compound  space group  case  method  result
WGeSi  -  (110) slab, thickness ≈ 14 Å, Ti substituted for the outermost Ge  DFT-PBE  avg. NN distance rNN 2.598 Å; height difference Δz between the highest and lowest atoms 12.06 Å; first-neighbor distance from a substitutional site to the film's host atoms 2.634 Å
CoNiSi4 (11-20) surface  R-3m  film 3.8 angstroms in thickness  DFT-PBEsol  avg. NN distance rNN 2.282 Å; film thickness t from the outermost nuclear positions 2.069 Å; shortest nearest-neighbor distance 2.269 Å
CaMg2Bi2 (11-20) surface  P-3m1  film 4.7 angstroms in thickness  DFT-PBEsol  avg. NN distance rNN 2.939 Å; film thickness t from the outermost nuclear positions 2.855 Å; shortest nearest-neighbor distance 2.879 Å
ordered W0.25Mo0.75Se0.5Te1.5  Pm  free-standing 2D crystal, 1L nanosheet  PBE+D3(BJ)  avg. NN distance rNN 2.663 Å; height difference Δz between the highest and lowest atoms 10.58 Å; lattice parameter a 3.405 Å; unit cell dimension b 6.191 Å
HfSnSeS3  -  free-standing 2D crystal  DFT-PBE  avg. NN distance rNN 2.593 Å; height difference Δz between the highest and lowest atoms 3.302 Å; lattice parameter a 7.389 Å; unit cell dimension b 13.00 Å; mean separation ⟨d⟩ between tin and its 6 closest neighbors 2.629 Å; mean separation ⟨d⟩ between hafnium and its 6 closest neighbors 2.613 Å
ordered ZnSe0.5Te0.5 (11-20) surface  P3m1  film 4.2 angstroms in thickness  DFT (r2SCAN)  avg. NN distance rNN 2.424 Å; film thickness t from the outermost nuclear positions 2.759 Å; shortest nearest-neighbor distance 2.373 Å
Pt2GeSi  Pmn21  (100) surface, 7.3 Å film  DFT-PBE  avg. NN distance rNN 2.418 Å; film thickness t from the outermost nuclear positions 5.935 Å; shortest nearest-neighbor distance 2.355 Å
ordered In0.5Ga0.5Se  R3m  free-standing 2D crystal, 3 monolayers  PBE+D3(BJ)  avg. NN distance rNN 2.571 Å; height difference Δz between the highest and lowest atoms 21.37 Å; mean spacing of neighbouring layers 8.127 Å
RuAuGe2  Pmn21  (100) surface, 5.5 Å film  DFT-PBEsol  avg. NN distance rNN 2.448 Å; film thickness t from the outermost nuclear positions 3.763 Å; shortest nearest-neighbor distance 2.396 Å
HfNbCN (11-20) surface  R3m  film 9.6 angstroms in thickness  DFT-PBE  avg. NN distance rNN 2.150 Å; film thickness t from the outermost nuclear positions 8.007 Å; shortest nearest-neighbor distance 2.081 Å
h-BN-type magnesium oxide (11-20) surface  -  film 8.8 angstroms in thickness  DFT-PBE  avg. NN distance rNN 2.002 Å; film thickness t from the outermost nuclear positions 7.042 Å; shortest nearest-neighbor distance 1.981 Å
sinoite (disilicon dinitride oxide)  -  (010) surface, film 8.3 angstroms in thickness  DFT-PBEsol  avg. NN distance rNN 1.649 Å; film thickness t from the outermost nuclear positions 6.973 Å; shortest nearest-neighbor distance 1.611 Å
AlBP2  -  free-standing 2D crystal  DFT-PBEsol  avg. NN distance rNN 1.963 Å; height difference Δz between the highest and lowest atoms 0.000 Å; mean separation ⟨d⟩ between boron and its 3 closest neighbors 1.910 Å; mean separation ⟨d⟩ between aluminum and its 3 closest neighbors 2.221 Å
rubidium hexafluorostannate (Rb2SnF6)  P-3m1  (11-20) surface, film 9.3 angstroms in thickness  DFT-PBE  avg. NN distance rNN 2.184 Å; film thickness t from the outermost nuclear positions 8.871 Å; shortest nearest-neighbor distance 1.960 Å
cobalt (Co)  Fm-3m  (111) surface, film 8.1 angstroms in thickness  DFT-PBE  avg. NN distance rNN 2.426 Å; film thickness t from the outermost nuclear positions 5.997 Å; shortest nearest-neighbor distance 2.426 Å
BiSbSe2I2  Pmc21  free-standing 2D crystal, 2 monolayers  PBE+D3(BJ)  avg. NN distance rNN 2.857 Å; height difference Δz between the highest and lowest atoms 22.44 Å; mean spacing of neighbouring layers 10.46 Å